At the r2SCAN-D4/SMD//B3LYP-D4 level, the Si–Si cleavage step in silicon wet etching by aqueous OH⁻ with N(CH3)4⁺ (cluster model Si(SiH3)2(OH)-SiH3) (3 extra explicit H2O, [preassociated etchant] = 1 M, associative mechanism) (remark: this method missed its lab check) shows a Gibbs free energy of the reactant complex relative to the separated reactants at 25 °C of -25.7 kJ/mol, a G_rel of the 1st TS (forming Si–O bond, 25 °C, zero at separated reactants) of 28.5 kJ/mol, a relative Gibbs energy of intermediate 1 (adduct, 25 °C, separated reactants = 0) of 5.1 kJ/mol, a G(TS2) − G(separated reactants) for the Si–Si bond-breaking step at 25 °C of 24.1 kJ/mol, a free energy of intermediate 2, with the bond cleaved and a new group on the centre, relative to the isolated reactants at 25 °C of -4.2 kJ/mol and a Gibbs energy ΔG of transition state 3 (hydrogen transfer step) with respect to infinitely separated reactants at 25 °C of -11.6 kJ/mol.